Simulation summary

[ωB97M-V/SMD//B3LYP-D4 with no outer waters] aqueous [Bi(NH3)3(H2O)5]³⁺, distorted dodecahedral, singlet: intrinsic atomic orbital charge on Bi = 1.71 e, mean intrinsic atomic orbital charge per ammonia ligand = 0.27 e, mean intrinsic atomic orbital charge per water ligand = 0.09 e, intrinsic atomic orbital charge on the most positive H = 0.427 e